Computed values

r2SCAN predicts that monoclinic Sr₂Cu(BO₃)₂ in C2/m has an energy separation to the next valence band of the same spin of 0.29 eV.